Crystal & Space group & Method & Result \\
\hline
tetragonal Li$_{3}$BN$_{2}$ & P4$_{2}$/mnm & DFT-r2SCAN & net spin moment 0.00 μ_B/atom \\
cubic TiMnRuIr & F-43m & r2SCAN+rVV10 & mass density 11.66 g/cm^3; cohesive energy E$_{c}$ 6.29 eV per atom; N(E$_{F}$) 0.845 per eV per atom \\
orthorhombic KBi$_{2}$CuS$_{4}$ & Cmcm & r2SCAN+rVV10 & net spin moment 0.00 μ_B/atom \\
tetragonal CeRh$_{2}$P$_{2}$ & P4/nmm & DFT-r2SCAN & compression modulus 162 GPa \\